HSE06 (relaxed in HSE06) predicts that O interstitial in amorphous In-Ga-O (In:Ga = 1:1) (at a site where it rests at charge 0 as a peroxide ion, with O bonded to Ga at 1.96 Å, Ga at 2.01 Å, and O bonded to Ga at 1.89 Å) (remark: a learned potential made the glass; not checked against measurements, and a related check on crystals missed; one site in one model) has a correlation energy U of -0.59 eV. HISS predicts that H_i near the SiO<sub>2</sub>/Si<sub>0.75</sub>Ge<sub>0.25</sub>(001) interface, Si<sub>0.75</sub>Ge<sub>0.25</sub> coherently strained to Si (z = 1.9 Å into a-SiO<sub>2</sub> (z = 0 at interface 2), nearest bonded atoms 1 O at q = +1 and 1 Si at q = -1) (remark: one site in one model; a lower state of another sort isn't counted; the H stays a proton, with its electrons on the stack's own atoms; its depth differs with its charge; the same calculation in HSE06 missed its lab check) has an effective Hubbard correlation energy U of the defect at charge 0 of -0.23 eV.